DFT results

[r2SCAN] Mn4SnSe8 [R-3m], spins ferromagnetic: electronic density of states near the Fermi level (within about 0.4 eV) = 0.351 states/eV per atom, spin polarization near the Fermi level = 88.72 %, maximum local spin moment = 4.097 μ_B
[r2SCAN] Mo2As2P [Imm2], Imm2 order with 10% unlike pairs: electronic density of states near the Fermi level (within about 0.4 eV) = 0.260 states/eV per atom, relative energy taking the Imm2 atomic ordering with 30% unlike-species pairs as zero = 10.64 meV atom⁻¹
[PBEsol] Ni8In [I4/mmm], spins ferromagnetic: electronic density of states near the Fermi level (within about 0.4 eV) = 1.590 states/eV per atom, spin polarization near the Fermi level = -41.24 %, maximum local spin moment = 0.436 μ_B
[SG4] V2Ru4ZnSi [P4/nmm]: electronic density of states near the Fermi level (within about 0.4 eV) = 0.340 states/eV per atom
[PBEsol] NbVS2Se2 [P-3m1], no spin: electronic density of states near the Fermi level (within about 0.4 eV) = 0.619 states/eV per atom
[PBEsol] Ir6CdAl5 [Cmmm]: electronic density of states near the Fermi level (within about 0.4 eV) = 0.166 states/eV per atom
[MGGAC] TiVO4 [I4_1md], +1% uniaxial strain along [100]: electronic density of states near the Fermi level (within about 0.4 eV) = 0.179 states/eV per atom, spin polarization near the Fermi level = 99.92 %, maximum local spin moment = 1.100 μ_B
[r2SCAN+rVV10] AgMnTiS4 [Imma]: electronic density of states near the Fermi level (within about 0.4 eV) = 0.247 states/eV per atom, maximum local spin moment = 3.805 μ_B
[optPBE-vdW] Zr2Ti2W3N7 [R3m]: electronic density of states near the Fermi level (within about 0.4 eV) = 0.463 states/eV per atom
[HSE06] NiPtAg4Cu10 [Pm], +1.5% uniaxial strain along [001]: electronic density of states near the Fermi level (within about 0.4 eV) = 0.263 states/eV per atom
[HSE06] CaTaNbFe3 [I4/mmm], on the lattice of CaTaNbRu3: electronic density of states near the Fermi level (within about 0.4 eV) = 0.550 states/eV per atom, spin polarization near the Fermi level = -7.11 %, maximum local spin moment = 2.962 μ_B
[vdW-DF-cx] RuGe2 [I4/mcm]: electronic density of states near the Fermi level (within about 0.4 eV) = 0.553 states/eV per atom
[GFN1-xTB (tight binding)] NbSeS [P3m1]: electronic density of states near the Fermi level (within about 0.4 eV) = 0.990 states/eV per atom, relative energy taking the P-3m1 atomic ordering with 25% unlike-species pairs as zero = -34.67 meV atom⁻¹
[r2SCAN] Nb11V [Cmmm]: electronic density of states near the Fermi level (within about 0.4 eV) = 1.403 states/eV per atom, G_Hill = 26.22 GPa, Hill-averaged Young's modulus = 74.91 GPa, Poisson's ratio (Hill) = 0.429, longitudinal wave velocity of the polycrystalline aggregate = 4.995 km s⁻¹, transverse wave speed c_T in a polycrystalline solid = 1.766 km s⁻¹
[HSE06] HfZr7C4P [R3m]: electronic density of states near the Fermi level (within about 0.4 eV) = 0.277 states/eV per atom
[TASK] Mn3Al2B2 [Cmmm], spins ferromagnetic: electronic density of states near the Fermi level (within about 0.4 eV) = 0.463 states/eV per atom, spin polarization near the Fermi level = -26.40 %, maximum local spin moment = 3.149 μ_B
[HSE06] LaCoGe [P4/nmm], spins alternating (001) planes: electronic density of states near the Fermi level (within about 0.4 eV) = 0.421 states/eV per atom, maximum local spin moment = 1.824 μ_B
[r2SCAN] HfMn2Cu3 [P4/mmm], on the lattice of HfMn2Zn3: electronic density of states near the Fermi level (within about 0.4 eV) = 0.680 states/eV per atom, spin polarization near the Fermi level = 7.77 %, maximum local spin moment = 4.212 μ_B
[r2SCAN] NiPdZn10 [Imm2], +2.25% uniaxial strain along [010], other dimensions held: electronic density of states near the Fermi level (within about 0.4 eV) = 0.278 states/eV per atom, ΔE vs. the undeformed cell = 4.193 meV atom⁻¹, uniaxial stress (tension positive) = 4.318 GPa
[TM] Pd20AgAu3 [I4/mmm]: electronic density of states near the Fermi level (within about 0.4 eV) = 1.449 states/eV per atom
[LDA] Sn3Ge2C7 [P3m1]: electronic density of states near the Fermi level (within about 0.4 eV) = 0.070 states/eV per atom
[MS0] TaRu3O8 [R-3]: electronic density of states near the Fermi level (within about 0.4 eV) = 0.605 states/eV per atom
[r2SCAN] Cr4Ge2CN [P-3m1], spins alternating (11-20) planes: electronic density of states near the Fermi level (within about 0.4 eV) = 0.578 states/eV per atom, maximum local spin moment = 2.702 μ_B, energy referenced to the state obtained from a ferromagnetic (FM) initial guess = -66.30 meV per Cr atom
[vdW-DF3-opt2] V9Nb2 [C2/m], at 9 GPa: electronic density of states near the Fermi level (within about 0.4 eV) = 1.533 states/eV per atom
[LDA] Ba2YAuO6 [P4/mmm], P4/mmm order with 67% unlike pairs (remark: doubtful): electronic density of states near the Fermi level (within about 0.4 eV) = 0.809 states/eV per atom
[MS0] Zr3TiSb2As2 [P3m1], P3m1 order with 20% unlike pairs: electronic density of states near the Fermi level (within about 0.4 eV) = 0.352 states/eV per atom
[LDA] Sn2WMoSe8 [P3m1], +6.75% shear strain between [0001] and [1-100]: electronic density of states near the Fermi level (within about 0.4 eV) = 0.292 states/eV per atom
[HSE06] Nb4Co3Ni3Cu2 [Pm] (remark: doubtful: this method may have relaxed the cell to another structure than the given one): electronic density of states near the Fermi level (within about 0.4 eV) = 0.785 states/eV per atom
[HISS] Co6GaAl5 [Cmmm], +0.5% biaxial strain in the (001) plane: electronic density of states near the Fermi level (within about 0.4 eV) = 0.240 states/eV per atom
[TM] Sc3P2Bi [P6_3/mmc], -1.5% uniaxial strain along [0001] (remark: doubtful: the average over energy may be far from the value at the Fermi level itself, and can even change the other way): electronic density of states near the Fermi level (within about 0.4 eV) = 0.374 states/eV per atom
[r2SCAN] Cd5HgO6 [C2/m], -0.8% biaxial strain in the (001) plane: electronic density of states near the Fermi level (within about 0.4 eV) = 0.245 states/eV per atom, ΔE vs. the undeformed cell = 1.150 meV atom⁻¹, average in-plane stress (tensile positive) = -1.575 GPa
[TM] BiInSb2Te6 [C2], C2 order with 58% unlike pairs: electronic density of states near the Fermi level (within about 0.4 eV) = 0.452 states/eV per atom